First-principles data

Formula, Symmetry, measured, Method, Result
SmBiAl2Mo2O12, Pc, -, r²SCAN+U, energy above the convex hull of competing phases 41 meV per atom
Hf4O5N2, I4cm, -, DFT-r2SCAN, formation enthalpy -3.10 eV atom⁻¹
pyrite-type PbO2, -, "PbO2 (P42/mnm): density = 9640 kg/m³, or 9.64 g/cm³ (298 K), cohesive energy = 3.354 eV per atom (standard enthalpy of atomisation at 298 K)", DFT-r2SCAN, ρ 10.28 g/cm3; energy above the convex hull of competing phases 35 meV per atom; cohesive energy (E_coh) 3.76 eV atom⁻¹; N(EF) 0.04 per eV per atom
scheelite SrWO4, I41/a, -, DFT-r2SCAN, magnetization M 0.00 μ_B/atom
NbCu, P4/nmm, -, DFT-r2SCAN, average volume per atom 15.2 Å³/atom
P2O5, C2/c, P2O5 (amorphous): bulk modulus = 24.8 GPa (293 K), DFT-PBEsol, compression modulus 165 GPa
Hf2ON2, P1, -, "a calculation of effective masses (r²SCAN on HSE06's structure, without spin-orbit coupling)", absolute CBM offset between spin channels 0.00 eV; vertical energy gap from the conduction band edge to the next band up 0.76 eV; minimum splitting between the top two valence bands near the VBM 0.16 eV; mh* along the lightest direction 1.27 m_0; mh* along the heaviest direction 6.13 m_0; splitting between the spin-up and spin-down valence band maxima 0.00 eV
CuAu-ordered Ga0.5Al0.5N, P-4m2, -, DD-r²SCANH with spin-orbit coupling, theoretical energy gap 4.89 eV